First-principles data

PET-OMat-S+D3(BJ) (machine-learned potential) gives RbTaSBr4 in C2 a softest optical mode frequency at q = 0 (negative if unstable) of 41.73 cm-1.
r2SCAN+D3(BJ) predicts that 1T-PtSe₂ (+1.5% strain along the [11-20] axis, no transverse cell relaxation) has a softest optical mode frequency at q = 0 (negative if unstable) of 173.0 cm-1.
HSE06 predicts that Al₄ZrTiO₁₀ in Amm2 has a softest optical mode frequency at q = 0 (negative if unstable) of 74.56 cm-1.
LDA gives H₅NCl₂ in Imm2 (external pressure of 2 GPa) a softest optical mode frequency at q = 0 (negative if unstable) of 107.9 cm-1.
r2SCAN predicts that L12 Fe₃Ga (biaxially strained by +2% in the (001) plane) has a softest optical mode frequency at q = 0 (negative if unstable) of 188.9 cm-1.
LDA gives InGaAl₃Sb₅ in Imm2 a softest optical mode frequency at q = 0 (negative if unstable) of 40.06 cm-1.
PBEsol gives Mg₂CoZn₂In in C2/m a softest optical mode frequency at q = 0 (negative if unstable) of 47.34 cm-1.
r2SCAN predicts that C54 TiSi2 in Fddd (+2.4% uniaxial strain along [100]) has a softest optical mode frequency at q = 0 (negative if unstable) of 183.0 cm-1.
LDA gives WC-type MoN (strained +3.6% in shear between [11-20] and [0001]) a softest optical mode frequency at q = 0 (negative if unstable) of 467.9 cm-1.
r2SCAN predicts that CsRb₂InBr₄ in P2/m (+3.6% [010] uniaxial strain) has a softest optical mode frequency at q = 0 (negative if unstable) of -26.56 cm-1, a one-third of the trace of the high-frequency dielectric tensor of 2.890 and a mean long-wavelength refractive index of 1.700.
PBEsol gives Hf₄IrAu in P4/mmm a softest optical mode frequency at q = 0 (negative if unstable) of 64.51 cm-1.
r2SCAN gives Ti₄ZnCoN₂ in Amm2 (biaxially strained by -2.4% in the (010) plane) a softest optical mode frequency at q = 0 (negative if unstable) of -29.90 cm-1.
PBEsol gives NaNiTiS₄ in Cm (external pressure of 2.5 GPa) a softest optical mode frequency at q = 0 (negative if unstable) of 87.00 cm-1.
PBEsol gives ordered Hg₀.₄Zn₀.₆S in R3m (+2% strain along the [11-20] axis, no transverse cell relaxation) a softest optical mode frequency at q = 0 (negative if unstable) of 23.65 cm-1.
PET-MAD-S 1.6 (machine-learned potential) gives Y₂CdCu in P4/mmm a softest optical mode frequency at q = 0 (negative if unstable) of 47.22 cm-1.
MACE-MPA-0 (machine-learned potential) predicts that Ca₂P₂O₇ in C2/m has a softest optical mode frequency at q = 0 (negative if unstable) of 94.79 cm-1.
HISS gives K₃Ta₂BiO₉ in P-3m1 ((0001) biaxial strain, ε∥ = +2.25%, ε⊥ = 0) a softest optical mode frequency at q = 0 (negative if unstable) of 101.6 cm-1.
HSE06 gives β-WO₃ in Pbcn (-0.5% [100] uniaxial strain) a softest optical mode frequency at q = 0 (negative if unstable) of 41.73 cm-1.
MACE-MPA-0 (machine-learned potential) predicts that SrCoSi in P4/nmm has a softest optical mode frequency at q = 0 (negative if unstable) of 84.41 cm-1.
PBEsol gives β-Li₃Sb (strained +2.4% in shear between [110] and [001]) a softest optical mode frequency at q = 0 (negative if unstable) of 166.0 cm-1.
HSE06 gives Ta6O in C2/m (at 20 GPa) a softest optical mode frequency at q = 0 (negative if unstable) of 109.0 cm-1.
PBEsol gives Hf₃ZrCN₃ in P4/mmm a softest optical mode frequency at q = 0 (negative if unstable) of 108.7 cm-1, a basal-plane resistivity due to electron-phonon scattering at 300 K of 13.63 μΩ cm, a phonon contribution to the c-axis resistivity at 300 K of 18.16 μΩ cm, an electron-phonon interaction constant lambda of 0.625 and an electronic mean free path at T = 300 K of 6.273 nm.
HSE06 predicts that IrCuZnAl in I-4m2 has a softest optical mode frequency at q = 0 (negative if unstable) of 93.51 cm-1.
GFN1-xTB (tight binding) predicts that SnSi3 in Cm has a softest optical mode frequency at q = 0 (negative if unstable) of 38.38 cm-1.